Compound & Space group & Case & Method & Remark & Result \\
\hline
hatchite (TlAgPbAs$_2$S$_5$) & - & - & r²SCAN+rVV10 & - & compression modulus 31 GPa \\
Mn3CoSi4 & R3 & - & r²SCAN+rVV10 & - & calculated bandgap energy 0.00 eV \\
KCaFe$_4$P$_4$ & P4/mmm, tetragonal & - & r²SCAN & - & total magnetic moment per atom 0.00 μB per atom \\
LaGaTe$_2$ & P2$_1$/m, monoclinic & - & r²SCAN+rVV10 & - & volume per atom 29.4 Å³ per atom \\
ilmenite CdTiO3 & R-3 & (0001) surface & r²SCAN & about 1.3 eV more on a face of like energy & semi-local DFT electron affinity (EA) 2.30 eV; ionization potential (semilocal DFT) 5.82 eV \\
Ba$_3$Er$_2$O$_5$Cl$_2$ & I4/mmm, tetragonal & - & r²SCAN & - & E$_f$ -3.38 eV atom⁻¹ \\
Sr$_5$CaAl$_2$O$_8$F$_2$ & Fmm2, orthorhombic & - & HSE06 & - & calculated min. direct gap 6.41 eV \\
Ag2HgGeTe2S2 & Fmm2 & (113) surface & r²SCAN+rVV10 & - & surface energy 0.37 J/m2 \\